a free-standing (111) film of 5 cation layers cut from non-polar orthorhombic (Pbcn) ZrO2, indexed on a 5.0 × 5.6 × 5.2 Å cell, with 4 H2O taken up on each face per 48 Å² cell by r2SCAN on r2SCAN+rVV10 geometries (remark: not checked against measurements; the Pbcn crystal isn't quite a minimum) => total energy referenced to the bulk monoclinic (P21/c) crystal and isolated H$_2$O molecules at T = 0 K 25.4 meV per cation
free-standing (110) slab of monoclinic (P21/c) HfO$_2$ with 8 cation layers, 38 Å² surface cell, 5 H$_2$O added to each of the top and bottom faces by one-shot HSE06 on r2SCAN+rVV10 orbitals and geometries (remark: not checked against measurements) => total energy referenced to the bulk monoclinic (P21/c) crystal and isolated H$_2$O molecules at T = 0 K -187.6 meV per cation